Simulation summary

vdW-DF-cx run on BaLaTe2 (R-3m, rhombohedral) finished: lowest zone-center optical phonon frequency (negative if imaginary) = 90.39 cm⁻¹
DFT-PBEsol run on CaMgPO4F (C2/c, monoclinic), +2.25% shear strain between [100] and [010] finished: lowest zone-center optical phonon frequency (negative if imaginary) = 62.68 cm⁻¹, mean electronic dielectric constant ε_∞ = 2.786, static refractive index n(0) averaged over directions = 1.669; vs observed: unstrained CaMgPO4F (isokite, C2/c): refractive index 1.594 (at 589 nm, monoclinic)
PET-OMat-S (machine-learned potential) run on Hf3Si2 (P4/mbm) finished: lowest zone-center optical phonon frequency (negative if imaginary) = 98.20 cm⁻¹
DFT-r2SCAN run on TiAuB (Cmcm), on the lattice of TiCuB finished: lowest zone-center optical phonon frequency (negative if imaginary) = 163.0 cm⁻¹
HSE06+D3 run on F (P63/m), at 4 GPa finished: lowest zone-center optical phonon frequency (negative if imaginary) = -61.83 cm⁻¹
SevenNet-0 (machine-learned potential) run on CaScCu2Pb2 (P-3m1), +1.5% biaxial strain in the (0001) plane, other dimensions held finished: lowest zone-center optical phonon frequency (negative if imaginary) = 46.65 cm⁻¹
MACE-MPA-0 (machine-learned potential) run on Ba2ZrTaO6 (P4/mmm, tetragonal) finished: lowest zone-center optical phonon frequency (negative if imaginary) = 72.75 cm⁻¹
GFN1-xTB (tight binding) run on Ag2PbCl4 (C2/m, monoclinic) finished: lowest zone-center optical phonon frequency (negative if imaginary) = 32.17 cm⁻¹
DFT-PBEsol run on NaLiSe (P4/nmm, tetragonal) finished: lowest zone-center optical phonon frequency (negative if imaginary) = 100.0 cm⁻¹, mean electronic dielectric constant ε_∞ = 4.571, static refractive index n(0) averaged over directions = 2.138, birefringence n_∥ − n_⊥ relative to the optic axis = -0.034
r2SCAN+D3(BJ) run on La2Se3 (P-3m1, trigonal) finished: lowest zone-center optical phonon frequency (negative if imaginary) = 68.44 cm⁻¹, mean electronic dielectric constant ε_∞ = 7.119, static refractive index n(0) averaged over directions = 2.668, birefringence n_∥ − n_⊥ relative to the optic axis = -0.031
MACE-MPA-0 (machine-learned potential) run on BaAu2SnS2Se2 (C2, monoclinic) finished: lowest zone-center optical phonon frequency (negative if imaginary) = 31.17 cm⁻¹
DFT-PBEsol run on Nb4GaGeC2 (P-6m2) finished: lowest zone-center optical phonon frequency (negative if imaginary) = 91.55 cm⁻¹, ab-plane electron-phonon resistivity at 300 K = 16.55 micro-ohm cm, ρ_ph(300 K) along c = 52.38 micro-ohm cm, dimensionless electron–phonon coupling λ_el-ph = 0.390, electronic MFP λ_e (T = 300 K) = 6.907 nm